Calculated properties

Q: What does ωB97X-D3(BJ) give for gaseous MoH(NHSi(NH2)3)Cp2?
A: The dipole moment μ is 2.13 D.

Task: estimate the r2SCAN-D4//ωB97X-D3(BJ) result for the gas-phase dissociative electron attachment e⁻ + InMe2(SH) → InMe(SH) + CH3⁻ (remark: not checked against measurements).
Answer: 0 K thermochemical limit for the reaction 2.52 eV

Q: What does LDA on r2SCAN+rVV10 geometries give for a free-standing (101) slab of tetragonal (P42/nmc) ZrO₂ with 5 cation layers (Miller indices referred to a 3.6 × 3.6 × 5.2 Å cell, 6 H₂O adsorbed per 45 Å² surface cell on each side) (remark: not checked against measurements)?
A: The E_form from bulk monoclinic P21/c and free molecular H₂O at 0 K is -354.5 meV per cation and the relative energy of the parent bulk polymorph, referenced to bulk monoclinic P21/c is 54.7 meV per cation.

Q: What does LC-ωPBE-D3(BJ)/SMD//B3LYP-D4 give for the aqueous cleavage of the Ge-Ge bond of GeH(GeH3)F-GeH3 (a cluster model of germanium) by OH⁻ (3 further explicit waters, etchant at 1 mol/L, associative path) (remark: this method missed its lab check; no saddle was found, so a constrained structure stands in for it)?
A: The Gibbs energy of activation Δ‡G for TS1 measured from the isolated reactants (formation of the Ge-O bond, 25 °C) is 30.2 kJ mol⁻¹ and the ΔG(TS2, Ge–Ge cleavage) vs. separated reactants at 25 °C is 82.5 kJ mol⁻¹.

Task: estimate the r2SCAN molecular dynamics result for the recoil ejection of F from the surface of α-quartz SiO2(0001) with 9.7 geminal silanols per nm², then modified (added HF: 0.7 per nm²) (1.44 nm² slab at 0 K, F launched at 10.22 eV along the outward normal from 2.44 Å below the top atom, 1 bond to substrate Si, single run).
Answer: fluorine height increase Δh at 5.39 fs 0.54 Å, fluorine height increase Δh at 11.33 fs 1.07 Å, fluorine height increase Δh at 16.97 fs 1.50 Å, fluorine height increase Δh at 25.81 fs 2.07 Å, fluorine height increase Δh at 34.54 fs 2.53 Å and fluorine height increase Δh at 45.2 fs 3.02 Å

Task: estimate the r2SCAN result for an O atom (bonded to 2 In and 2 Zn; 3.11 Å from the defect) at an O vacancy holding one H (charge -1; as H on metal; the missing O was bonded to 1 In and 2 Zn; nearest metals Zn at 1.9 Å, In at 2.2 Å, Zn at 2.4 Å, Ga at 3.0 Å and Zn at 3.5 Å) in glassy InGaZnO₄ (remark: not checked against measurements; a learned potential made the glass; metals trap two of the electrons, and in HSE06 such forms are almost never as stable as charge +1; without the cell's charged background, about 0.2 eV higher per unit of positive charge; with the core hole its sign may differ).
Answer: O 1s binding energy shift in the initial-state approximation, relative to the O mean in the pristine film -0.36 eV and O 1s binding energy shift without final-state effects, relative to the same atom in the absence of the defect -0.08 eV

Q: What does HSE06 on r2SCAN+rVV10 geometries give for the P21/c monoclinic phase of ZrO₂ with Gd dopants at 6.25% of cation sites and charge-neutralizing O vacancies at 1.56% of sites (Zr₃₀Gd₂O₆₃ SQS supercell, one configuration, matched to the polar phase's (001) plane at -3% biaxial strain, own lowest-energy orientation) (remark: not checked against measurements; the monoclinic phase is strongly distorted)?
A: The energy difference from the polar Pca2_1 film, E − E_film(Pca2_1) is -31.1 meV per formula unit.

Q: What does HSE06 on r2SCAN+rVV10 geometries give for GaN in the flat-layer P6_3/mmc-type hexagonal structure (planarity imposed), with Ca on 33.3% and Ta on 16.7% of cation sites (zero pressure, one Ga₂₄Ca₁₆Ta₈N₄₈ SQS) (remark: this method missed its lab check)?
A: The calculated Eg (counting any defect levels) is 2.40 eV.

Q: What does r2SCAN+rVV10 give for GaMe3 adsorbed on bare rutile TiO2(110) (molecularly adsorbed at 0.87 per nm²) (remark: at best metastable, as a reacted form is lower in r2SCAN+rVV10)?
A: The d_min(C_ads-Ti_surf) is 2.72 Å and the largest Ga-C bond length change, adsorbed minus free molecule is 0.037 Å.

Task: estimate the r2SCAN+rVV10 result for a vacuum-separated HfO₂ (111) slab containing 8 cation planes and constructed from the non-centrosymmetric orthorhombic structure (space group Pca2_1) (c as the polar axis, unpassivated) (remark: not checked against measurements).
Answer: interplanar spacing of cation planes 1 and 2, indexed from the surface the polarization points toward 2.945 Å, interplanar spacing of cation planes 2 and 3, indexed from the surface the polarization points toward 2.958 Å, interplanar spacing of cation planes 3 and 4, indexed from the surface the polarization points toward 2.959 Å, interplanar spacing of cation planes 4 and 5, indexed from the surface the polarization points toward 2.959 Å, interplanar spacing of cation planes 5 and 6, indexed from the surface the polarization points toward 2.958 Å and interplanar spacing of cation planes 6 and 7, indexed from the surface the polarization points toward 2.956 Å

Task: estimate the RPBE on r2SCAN geometries result for the I2-type BSF on (0001) in Ti in P6₃/mmc (2% biaxial compressive strain in the plane) (remark: not checked against measurements).
Answer: planar fault energy 285 mJ/m²

Q: What does harmonic transition-state theory on optB88-vdW//rev-vdW-DF2 give for AlCl₂I(a) → AlClI(a) + Cl(a) on Al₃Sc(111)-Al/Sc (remark: the same calculation in rev-vdW-DF2 missed its lab check on barriers)?
A: The log10 of the forward rate constant in s⁻¹ at 200 °C is 9.4, the log10 of the forward rate constant in s⁻¹ at 300 °C is 10.0, the log10 of the forward rate constant in s⁻¹ at 400 °C is 10.4, the lg(k_rev/s⁻¹) at 300 °C, site-normalised, unit coverages is 10.0 and the log10 γ at 300 °C, γ = reaction probability per gas-surface collision is 0.0.

Q: What does r2SCAN+rVV10 give for a C atom (bonded to N and 3 C; one of 2 alike) of gaseous bis(tert-butylamino)silane (SiH2(NHtBu)2) (one molecule in free space)?
A: The internuclear distance of the carbon-nitrogen bond is 1.47 Å and the interatomic distance between bonded C atoms is 1.53 Å.

Task: estimate the ωB97M-V/SMD//B3LYP-D4 result for the aqueous species SiH₂(OH)–Si(SiH₃)₂GeH₃ (before reaction begins at the bond denoted by the dash).
Answer: Wiberg bond index (WBI) for the Si-Si bond to the departing group 0.94, charge of the central Si in Knizia's intrinsic atomic orbital scheme 0.91 e, leaving Si atom charge (IAO) -0.20 e, ε_HOMO -9.408 eV and LUMO energy (may be a diffuse state) 0.672 eV

Task: estimate the ωB97M-V/SMD//B3LYP-D4 result for Ge–O bond cleavage in Ge(OH)₃-OSiH₃ (a cluster model of SiGe oxide) by H₂SO₄ in aqueous solution (3 more waters included explicitly, 1 mol dm⁻³ etchant with its components already associated, proceeds associatively) (remark: this method missed its lab check; the change with temperature is unreliable).
Answer: Gibbs free energy of activation ΔG‡ at 80 °C for the greatest climb from the reactants or any previously reached minimum 51.9 kJ mol⁻¹, per-bond log10 TST rate (rate in s⁻¹) for 1 M preassociated etchant at T = 80 °C 5.2, Gibbs free energy of activation ΔG‡ at 160 °C for the greatest climb from the reactants or any previously reached minimum 68.0 kJ mol⁻¹ and per-bond log10 TST rate (rate in s⁻¹) for 1 M preassociated etchant at T = 160 °C 4.8

Task: estimate the HSE06 result for TiReSi in P-62m (r2SCAN structure).
Answer: ballistic conductance per unit area across the (0001) plane 0.283 ×10¹⁵ S/m², ballistic conductance per unit area across the (101̄0) plane 0.138 ×10¹⁵ S/m², ballistic conductance per unit area across the (112̄0) plane 0.144 ×10¹⁵ S/m² and ballistic conductance per unit area across the (101̄1) plane 0.265 ×10¹⁵ S/m²

Q: What does RPBE//rev-vdW-DF2 give for Al(CH₃)Br₂ on the (111) surface of molybdenum (remark: the same calculation in rev-vdW-DF2 missed its lab check)?
A: The adsorption energy ΔE_ads (exothermic negative) is -2.57 eV and the E_form using solid Al and HBr, CH₄ and H₂ gases as references is -4.00 eV.

Q: What does r2SCAN give for As on C's site next to N on C's site in C in Fd-3m (in its lowest form at each charge)?
A: The lowest eigenvalue of the elastic dipole tensor in charge state 0 (positive for lattice expansion) is 10.2 eV, the P2 (q = 0), elastic dipole tensor eigenvalue with P1 ≤ P2 ≤ P3 (positive for expansion) is 31.8 eV and the maximum eigenvalue of the elastic dipole tensor Pij for q = 0 (positive = expansive) is 64.8 eV.

Q: What does LAK give for SrIr₂B₂ in Fddd (r²SCAN geometry, a < b < c setting)?
A: The product of bulk resistivity and electron mean free path for current along a, with constant mean free path is 45.5 ×10⁻¹⁶ Ω m², the product of bulk resistivity and electron mean free path for current along b, with constant mean free path is 29.5 ×10⁻¹⁶ Ω m², the ρ₀λ product along c (constant mean free path approximation) is 70.5 ×10⁻¹⁶ Ω m² and the ρλ product (constant mean free path, from the direction-averaged conductivity) is 42.8 ×10⁻¹⁶ Ω m².

Task: estimate the RPBE on r2SCAN geometries result for the recoil ejection of Si(NH2) from the surface of β-Si₃N₄(101̄0) surface with 4.5 NH₂/nm² and 4.5 NH/nm² (recoil group: whole Si(NH₂), direction: outward normal, Si-N bonds to surface: 3, depth of group's Si below highest atom: 2.23 Å, cell: 1.32 nm², temperature: 0 K) (remark: not checked against measurements).
Answer: frozen-fragment dissociation energy for loss of neutral Si(NH₂) 11.22 eV

Task: estimate the r2SCAN+rVV10 result for the band of the antisymmetric C-H stretch of CH3 bonded to N (the lower in wavenumber of 2 such; 2 modes per cell) at the reacting site after the step O-H* + SiMe2(NMe2)2 → O-SiMe2(NMe2)* + HNMe2 on surface-hydroxylated α-Al₂O₃(0001) with bridge-bonded OH at an areal density of 15.3 nm⁻² (simulation cell of 1.4 nm²) (remark: not checked against measurements; the product may have lower forms).
Answer: IIR per cell (E ⊥ surface) 18 km/mol

Q: What does r2SCAN give for Zn at the symmetric Σ11 (113)[11̄0] tilt GB in face-centered cubic Rh (occupying Rh lattice sites, 1.19 solutes per nm²)?
A: The minimum Zn-Rh distance is 2.52 Å, the Zn solute Bader net charge is 0.50 e and the normal expansion relative to the clean grain boundary is 0.00 Å.

Task: estimate the scalar-relativistic PBE0 result for a pair of neutral V and Re atoms in vacuum (head-on impact, CM-frame energies, lowest electronic state obtained) (remark: not checked against measurements).
Answer: minimum interatomic separation R_min in a collision at 300 eV 0.838 Å, minimum interatomic separation R_min in a collision at 1000 eV 0.629 Å and minimum interatomic separation R_min in a collision at 3000 eV 0.452 Å

Q: What does r2SCAN-D4/SMD//B3LYP-D4 give for the bond-cleaving attack of HF on the Si–O bond of the Si cluster model SiH₂(SiH₃)-OH in water (with 3 extra explicit water molecules and 1 M etchant, via an associative route) (remark: this method missed its lab check)?
A: The G_rel of the reactant complex (RC) at 25 °C, with the infinitely separated reactants set to zero is 15.9 kJ mol⁻¹, the free-energy difference at 25 °C (first intermediate, an adduct, minus separated reactants) is 48.0 kJ mol⁻¹, the Gibbs free energy of the second intermediate (adduct) relative to the separated reactants at 25 °C is 12.8 kJ mol⁻¹ and the Gibbs energy ΔG of the post-reactive complex relative to the reactants at infinite separation (25 °C) is 12.1 kJ mol⁻¹.